Computed values

According to RPBE//r2SCAN+rVV10, the removal of one surface atom as CS2(g) on S/4H-SiC(112̄0) at 14.9 S per nm², starting from the bare surface (in-plane supercell area: 1.07 nm2) (remark: not checked against measurements; a rebuilt layer, which a real surface needn't reach; an upper bound) has a ΔE_removal at the most favorable site found, with any ligands drawn from the surface of 1.85 eV.
According to r2SCAN+rVV10, the removal of one surface atom as AgO(g) on initially bare Ag(100), after adsorbing 12.0 O per nm² (1.33 nm² cell) (remark: not checked against measurements; a rebuilt layer, which a real surface needn't reach; an upper bound) has a ΔE_removal at the most favorable site found, with any ligands drawn from the surface of 4.79 eV.